Simulation summary

[r2SCAN+rVV10 on r2SCAN geometries] fluorinated m-HfO2(-111) slab with F coverage of 18.3 nm⁻², one impact of a neutral 25 eV Xe atom, incident along the normal, on a line that passes 1.14 Å from F 1.0 Å above the top and 1.30 Å from Hf 0.5 Å below the top, slab at 0 K (remark: not checked against measurements; one trajectory, not a mean; too near zero to tell its sign): reaction energy for initial slab + free projectile → relaxed slab + outgoing species at rest = 0.03 eV
[rev-vdW-DF2] ruthenium(0001) carrying a quarter monolayer of oxygen in hcp hollows, (2×2), band of the Ru-O stretch of O bonded to Hf and three Ru (3 modes per cell) at the reacting site after the step Hf(NMe2)4 → Hf(NMe2)3* + NMe2*, 1.0 nm² cell (remark: not checked against measurements; the product may have lower forms): integrated IR absorption intensity per cell, polarised along the surface normal = 8.7 km/mol
[r2SCAN-D4/SMD//B3LYP-D4] Sn–O cleavage reaction Sn(OH)3–OSi(OH)3 + HF + H3O⁺ in water (tin silicate cluster model), 3 further explicit waters, etchant at 1 mol/L, its parts already together, a path on which the metal first binds the new group (remark: this method missed its lab check; includes the metal's uptake of water; the metal may hold too few waters; forms with a further bridge, which can be much lower, were left out): Gibbs free energy change from the isolated reactants to transition state 3 (tin–oxygen bond scission) at 25 °C = -32.6 kJ mol⁻¹
[ωB97M-V//r2SCAN+rVV10] hydroxylated bixbyite Y2O3(111), with 3.1 bridging OH per nm², reaction O-H* + WF6 → O-WF5* + HF (first ligand exchange), 1.94 nm² cell (remark: r2SCAN+rVV10 missed its lab check on barriers; a higher saddle may lie on the way; other bonds change too): relative energy of the transition state (zero = separated reactants) = -1.57 eV, reverse barrier from the adsorbed products = 1.71 eV
[LAK with a full core hole on r2SCAN geometries] amorphous gallium zinc oxide with an atomic Ga:Zn ratio of 2:1, O atom (neighbours Ga at 1.85 Å (which has 4 O), Ga at 1.92 Å (4 O), Zn at 1.95 Å (3 O); 1.98 Å from the defect) at an O vacancy (charge +2; the missing O was bonded to 2 Ga and 1 Zn; nearest metals Ga at 2.3 Å, Zn at 2.3 Å, Ga at 2.4 Å, Ga at 3.1 Å and Ga at 3.4 Å) (remark: such values missed their lab check; a learned potential made the glass): O K-edge NEXAFS onset shift referenced to the same atom without the defect = 0.15 eV, O K-edge absorption centroid shift relative to the same atom without the defect = -0.23 eV
[HISS] interstitial H near SiO2-covered polar faces of Al0.25Ga0.75N, 0.0 Å into the amorphous SiO2 from interface 2, the N face, (000-1), of Al0.25Ga0.75N against SiO2, bonded to 1 O at charge +1, bonded to 1 N at charge -1 (remark: one site in one model; the H stays a proton, with its electrons on the stack's own atoms; its depth differs with its charge; the same calculation in HSE06 missed its lab check): trap energy ET − EV for the +1/-1 transition, with respect to the Al0.25Ga0.75N valence band = 3.57 eV
[r2SCAN ΔSCF on r2SCAN+rVV10 geometries] a-Si2N2O terminated by NH2 (1.7 nm⁻²), OH (3.4 nm⁻²) and NH (3.4 nm⁻²), O atom (bonded to N of the surface) of reacted O2 (split into O (on N) and O (on Si)), coverage 0.85 per nm² (remark: its lab check passed, but had no case like this; one small patch, and a learned potential made the glass; the surface is metastable, as it has a lower form; other products may be lower): initial-state contribution to the O 1s core-level shift relative to the substrate peak = 2.65 eV
[DD-PBE0] hydrogen interstitial (H_i) in amorphous In-Si oxide with In:Si = 14:1, Fermi level at the conduction band minimum, against ½H2 (remark: a learned potential made the glass; not checked against measurements; some of its traps are shallow in r2SCAN, and may ionise in a larger cell): root-mean-square deviation of the formation energy from its site average, charge -1 = 0.49 eV
[DFT (r2SCAN)] GaP (F-43m) with Mg on 3.12% of the Ga sites (7.7×10²⁰ cm⁻³), periodic array of neutral dopants, at the undoped r2SCAN lattice, no spin-orbit coupling (remark: the same calculation in HSE06 missed its lab check): theoretical doped-minus-undoped band gap difference using the host-like band edges = -0.010 eV
[r2SCAN+rVV10] β-Si3N4(0001) with 6.0 NH2 and 6.0 NH per nm², band of the skeletal bend at C bonded to three C and Ru (2 modes per cell) at the reacting site after the step Ru(dmbd)(CO)3 → Ru(dmbd)(CO)2* + CO (dmbd = 2,3-dimethylbutadiene), 1.5 nm² cell (remark: such values missed their lab check in r2SCAN+rVV10; the product may have lower forms): intensity-weighted average harmonic wavenumber = 446 cm⁻¹, ω_harm (D in place of H) = 398 cm⁻¹
[rev-vdW-DF2] MoSSe bilayer sliding from AbA BcB to AbA CaC stacking, lower layer Se-Mo-S and upper layer S-Mo-Se from the bottom, under a vertical pressure of 1 GPa, sites lettered from the bottom, anions in capitals (remark: the same calculation in r2SCAN+rVV10 missed its lab check; sensitive to the choice of valence shells): shear domain-wall width w from the Frenkel-Kontorova (FK) model = 3.15 nm
[ωB97M-V//ωB97X-D3(BJ)] gas-phase dissociation Y(iPr)Cl2⁺ → YCl2 + iPr⁺ (remark: not checked against measurements): D(0 K) = 2.28 eV
[DFT (r2SCAN)] sapphire (aluminum oxide), Y_{Al}–O_{i} center, in its lowest form at each charge (remark: the supercell may bias an open shell's anisotropy; not checked against measurements): strain derivative of the defect formation energy, dE_f/dε, for biaxial tension in the (001) plane, q = +1, EF at the VBM = -585 meV/%, strain sensitivity of the defect formation energy under [100] uniaxial tensile stress, signed minimum over orientations (q = +1, Fermi level at VBM) = -242 meV/%, maximum strain derivative of the defect formation energy over orientations, uniaxial tension along [100], charge state +1, Fermi level at the VBM = -150 meV/%
[RPBE on rescaled r2SCAN geometries] Mo3Al intermetallic [Pm-3n, no. 223], isolated [100] wire in vacuum, 0.56 nm in diameter,, 8 atoms per repeat, as Al2Mo6 (remark: this method missed its lab check on elements' work functions): Φ = 3.87 eV
[HSE06 on r2SCAN geometries] amorphous oxide with a metal composition of In:Ga:Zn = 3:1:1, O atom (bonded to 4 In; 3.72 Å from the defect) at an O vacancy holding one H (charge -1; as H on metal; the missing O was bonded to 2 In, 1 Ga and 1 Zn; nearest metals Zn at 2.0 Å, Ga at 2.1 Å, In at 2.3 Å, In at 2.5 Å and In at 3.2 Å) (remark: such values missed their lab check; a learned potential made the glass; it may ionize in a larger cell; metals trap two of the electrons, and in HSE06 such forms are almost never as stable as charge +1): ¹⁷O NMR quadrupolar coupling parameter C_Q = 4.23 MHz
[HSE06 ΔSCF on r2SCAN+rVV10 geometries] pristine Si0.5Ge0.5(100) with buckled dimers in a p(2×2) arrangement, N atom (in C2H6N; bonded to 2 C, and to Si of the surface) of reacted Sn(NMe2)4 (split into C6H18N3Sn (on Ge and Si) and C2H6N (on Si)), coverage 0.82 per nm² (remark: not checked against measurements; one random arrangement of the alloy; other products may be lower): shift in N 1s binding energy from that of N bonded to 2 C and Sn in tetrakis(dimethylamido)tin(IV) vapour = -0.27 eV
[rev-vdW-DF2] bare Cu(100) surface, ordered monolayer of the alkyne C8H6 (R-C≡CH → RCC* + ½ H2, R = phenyl), 4.51 molecules per nm², 2 per cell (remark: this kind of calculation missed its lab check; such tilts were far too large): average angle between the molecular tails and the surface normal = 24.5 deg
[LAK on r2SCAN geometries] amorphous In-Ga-Zn oxide (In:Ga:Zn = 2:1:2), Zn atom (bonded to 4 O; 3.26 Å from the defect) at an O vacancy holding one H (charge +1; as H on metal; the missing O was bonded to 1 Ga and 3 Zn; nearest metals Zn at 2.0 Å, Zn at 2.2 Å, Ga at 2.3 Å, Zn at 2.7 Å and Zn at 3.3 Å) (remark: such values missed their lab check; a learned potential made the glass): electric quadrupole interaction constant C_Q(⁶⁷Zn) = -14.4 MHz
[r2SCAN+rVV10] hydroxylated β-Ga2O3(010) (5.8 terminal OH/nm², 5.8 bridging OH/nm²), surface O atom (bonded to H and Ga, and to Al of the adsorbate; 0.2 Å below the adsorbate-free surface's top heavy atom; one of 2 alike) beside the adsorbed product of the step O-H* + AlMe2(OiPr) → O-AlMe(OiPr)* + CH4, coverage 0.73 per nm² (remark: the product may have lower forms): O–H bond length = 0.96 angstrom, O–Ga bond length = 1.89 angstrom, d(O–Al_ads) = 1.99 angstrom
[DFT (r2SCAN)] O monovacancy near the interface of Al2O3-capped, As-terminated In0.5Ga0.5As(001), 1.8 Å into the amorphous Al2O3 from interface 1, the upper As-terminated (001) face of In0.5Ga0.5As against Al2O3, total charge 0, reaction: the O vacancy + H2 → 2 H on its cations (remark: one path at one site in one model; not checked against measurements): energy of the initial state with respect to the neutral site plus free H2 = 0.65 eV, TS energy referenced to the separated reactants, neutral site and gas-phase H2 = 0.77 eV, energy of the reaction-path end point relative to the neutral site and H2 at infinite separation = -1.11 eV
[DFT (LDA)] bilayer of ZrSSe (S-Zr-Se from the bottom) sliding from AbC AbC to AbC BcA stacking, sites lettered from the bottom, anions in capitals (remark: not checked against measurements): cell parameter a (kept at the isolated-layer value) = 3.657 angstrom, shift in the vacuum electrostatic potential step, Δ(V_above − V_below) = -79.9 mV, switchable 2D sheet polarization (half the size of the change in dipole per area normal to the plane) = 0.354 pC/m, sliding energy barrier from AbC AbC stacking = 45.41 meV per unit cell, area-normalised sliding barrier from the AbC AbC stacking = 3.920 meV/Å^2, sliding activation energy out of AbC BcA stacking = 0.69 meV per unit cell
[r2SCAN ΔSCF] ordered Hf0.5Zr0.5O2 [Pc, no. 7], Y_{Zr}–Y_{Zr} center, polar orthorhombic phase, Hf and Zr in alternate (001) planes, charge 0, atom: O with 1 Hf at 1.99 Å and 2 Y at 2.11 to 2.21 Å, 2.1 Å from the defect (remark: such values missed their lab check): O 1s BE shift referenced to the same crystallographic site in the pristine host = -0.72 eV, O 1s core-level binding energy shift relative to the average over O sites in the perfect crystal = -0.94 eV, O 1s BE shift due to initial-state effects, relative to the same lattice site in the pristine bulk = -0.88 eV, final-state contribution to the O 1s core-level shift relative to the same site in the perfect crystal = 0.16 eV
[CCSD(T) with measured sublimation enthalpies and rev-vdW-DF2's formation energy of the solid] reaction Ti(N(CH3)2)4(g) + 6 Al(CH3)2Cl(g) + 5/2 H2(g) → Al3Ti(s) + 3 Al(CH3)Cl2(g) + 4 CH3NCH2(g) + 9 CH4(g): ΔH(298 K) of reaction = -0.39 eV
[PBE0-D3(BJ)//ωB97X-D3(BJ)] ligand redistribution WH2F4(g) + SiH4(g) → WH3F3(g) + SiH3F(g) (remark: not checked against measurements; a structure keeps a stray imaginary mode): ΔH‡ (298 K, singlet path, vs. separated reactants) = 16.0 kJ mol⁻¹